DFT results

Crystal  Space group  Functional  Result
CsAsSe2  Pbca  r²SCAN+rVV10  avg. Bader vol. (Cs) 39.2 Å3; avg. Bader vol. (As) 23.3 Å3; avg. Bader vol. (Se) 36.6 Å3
La2Pt2Zn  P4/mbm  r²SCAN  avg. Bader vol. (La) 21.4 Å3; avg. Bader vol. (Pt) 26.8 Å3; avg. Bader vol. (Zn) 22.8 Å3
C5H9N9O2S  P-1  r²SCAN+rVV10  avg. Bader vol. (C) 8.5 Å3; avg. Bader vol. (H) 4.4 Å3; avg. Bader vol. (O) 15.2 Å3; avg. Bader vol. (N) 13.0 Å3; avg. Bader vol. (S) 15.5 Å3
Sc(BH4)3  Fm-3c  r²SCAN  avg. Bader vol. (Sc) 9.4 Å3; avg. Bader vol. (B) 3.2 Å3; avg. Bader vol. (H) 8.7 Å3
CaYAgTe3  C2/m  r²SCAN+rVV10  avg. Bader vol. (Ag) 23.2 Å3; avg. Bader vol. (Ca) 15.4 Å3; avg. Bader vol. (Y) 16.3 Å3; avg. Bader vol. (Te) 41.6 Å3
BaPd3Pt2  P6/mmm  r²SCAN  avg. Bader vol. (Ba) 23.4 Å3; avg. Bader vol. (Pd) 18.1 Å3; avg. Bader vol. (Pt) 19.7 Å3
La4SiN2  Cmcm  r²SCAN  avg. Bader vol. (La) 23.6 Å3; avg. Bader vol. (Si) 33.3 Å3; avg. Bader vol. (N) 16.9 Å3
NaMnPaS4  Imma  r²SCAN  avg. Bader vol. (Na) 9.8 Å3; avg. Bader vol. (Mn) 11.8 Å3; avg. Bader vol. (Pa) 19.1 Å3; avg. Bader vol. (S) 31.8 Å3